Compound & Space group & Theory & Remark & Piezoelectric strain tensor component d$_{14}$ [pC/N] \\
\hline
CuAl5S8 & F-43m & r2SCAN & signs depend on the cell's orientation & -0.8 \\